DFT results

PBEsol run on Sc4Co2Au, (0001)-oriented slab, thickness ≈ 14 Å, indices referred to the ordered cell, Ti substituted for the outermost Sc (remark: doubtful) finished: net magnetization = 0.06 μ_B/atom
LDA run on Ti3In2, (10-11)-oriented slab, ~8 Å thick ({411} of the parent cubic lattice), outermost In replaced by Al finished: net magnetization = 0.36 μ_B/atom
PBEsol+SOC run on (100) VNiSi surface (Pnma), thickness t = 8.9 Å finished: net magnetization = 0.15 μ_B/atom
HSE06 run on (10-10) AmCl3 surface (P63/m), thickness t = 12.7 Å finished: net magnetization = 1.50 μ_B/atom
HSE06 run on Co3PtPd2, (100) film, about 11 Å thick (on the ordered crystal's own axes), with Cu for the outermost Pd finished: net magnetization = 1.17 μ_B/atom
PBEsol run on Ti2Ag (P2/m) (remark: doubtful) finished: net magnetization = 0.21 μ_B/atom
vdW-DF-cx run on Fe2Co3PtNi2 (Cmmm) finished: net magnetization = 1.51 μ_B/atom
optPBE-vdW run on Fe5Ir4 (I4/mmm), (110) surface, 11.0 Å film finished: net magnetization = 1.44 μ_B/atom
r2SCAN run on (110) Sr2Ru3O8 surface (C2/m), thickness t = 5.4 Å finished: net magnetization = 0.15 μ_B/atom
HSE06 run on (010) GdSi surface (Pnma), thickness t = 3.8 Å finished: net magnetization = 3.50 μ_B/atom
PBEsol run on (10-10) Ni5Al surface (P-62m), thickness t = 14.9 Å finished: net magnetization = 0.22 μ_B/atom
r2SCAN run on (10-10) Sn2NiF6 surface (P-3), thickness t = 10.1 Å finished: net magnetization = 0.22 μ_B/atom